Calculated properties

Compound	Symmetry	System	Functional	Remark	Electron affinity [eV]
HBiSe2O6	Cc	sheet, 3 layers	HSE06+D3	doubtful	1.9